Calculated properties

[derived from HSE06, and from the study of doping limits (r²SCAN, against HSE06's band edges)] SrMg2N2 (strontium magnesium nitride) (P-3m1, no. 164): width of the Fermi-level window between the doping limits = 2.26 eV
[derived from HSE06, and from the study of doping limits (r²SCAN, against HSE06's band edges)] ordered ZnTe0.125Se0.875 (F-43m, no. 216): width of the Fermi-level window between the doping limits = 2.64 eV
[derived from HSE06, and from the study of doping limits (r²SCAN+rVV10, against HSE06's band edges)] BeCdSn2P4 (beryllium cadmium tin phosphide) (I-4, no. 82): width of the Fermi-level window between the doping limits = 1.18 eV
[derived from HSE06, and from the study of doping limits (r²SCAN, against HSE06's band edges)] pyrochlore Cd2Ta2O7: width of the Fermi-level window between the doping limits = 2.35 eV
[derived from HSE06, and from the study of doping limits (r²SCAN+rVV10, against HSE06's band edges)] CdInSbTe (R3m): width of the Fermi-level window between the doping limits = 0.77 eV
[derived from HSE06, and from the study of doping limits (r²SCAN, against HSE06's band edges)] NaLaSe2 (R-3m): width of the Fermi-level window between the doping limits = 2.36 eV
[derived from HSE06, and from the study of doping limits (r²SCAN+rVV10, against HSE06's band edges)] ordered ZnTe0.5S0.5 (Cm, no. 8): width of the Fermi-level window between the doping limits = 2.55 eV
[derived from HSE06, and from the study of doping limits (r²SCAN, against HSE06's band edges)] Sc2O2S (P63/mmc): width of the Fermi-level window between the doping limits = 3.66 eV
[derived from HSE06, and from the study of doping limits (r²SCAN+rVV10, against HSE06's band edges)] As2Te2S (R-3m): width of the Fermi-level window between the doping limits = 0.38 eV
[derived from HSE06, and from the study of doping limits (r²SCAN, against HSE06's band edges)] Zn2GeSe4 (I-42m, no. 121): width of the Fermi-level window between the doping limits = 1.49 eV
[derived from HSE06, and from the study of doping limits (r²SCAN, against HSE06's band edges)] stannite Cu2CdSiTe4 (I-42m, no. 121): width of the Fermi-level window between the doping limits = 0.64 eV
[derived from HSE06, and from the study of doping limits (r²SCAN, against HSE06's band edges)] BaMg5As4 (barium magnesium arsenide) (P-3m1, no. 164): width of the Fermi-level window between the doping limits = 1.88 eV
[derived from HSE06, and from the study of doping limits (r²SCAN+rVV10, against HSE06's band edges)] ordered Cd0.2Zn0.8Se (I-4m2, no. 119): width of the Fermi-level window between the doping limits = 2.67 eV
[derived from HSE06, and from the study of doping limits (r²SCAN, against HSE06's band edges)] AgZnInTe3 (silver zinc indium telluride) (Cm, no. 8): width of the Fermi-level window between the doping limits = 0.87 eV
[derived from HSE06, and from the study of doping limits (r²SCAN+rVV10, against HSE06's band edges)] ordered CuIn0.5Al0.5S2 (I-4, no. 82): width of the Fermi-level window between the doping limits = 1.71 eV
[derived from HSE06, and from the study of doping limits (r²SCAN+rVV10, against HSE06's band edges)] ordered Mg0.2Hg0.8S (I-4m2, no. 119): width of the Fermi-level window between the doping limits = 1.43 eV